Calculated properties

compound & symmetry & case & method & remark & result \\
\hline
TiSn$_{2}$Se$_{6}$ & C2/m & - & r2SCAN+rVV10 & doubtful: the gap is so narrow that the bands may be crossed or inverted & computed direct gap E$_{g}$,dir 0.568 eV \\
B$_{4}$NP$_{3}$ & R3m & - & r2SCAN & - & lowest zone-center optical phonon frequency (negative if imaginary) 179.1 cm-1 \\
A15 Ta$_{3}$Si & Pm$\bar{3}$n & - & BLYP & - & average volume per atom 18 Å³ per atom \\
Ga$_{5}$AlN$_{6}$ & P3m1 & -1.5% biaxial strain in the (0001) plane, other dimensions held & HSE06@PBE & - & computed band gap 3.6 eV \\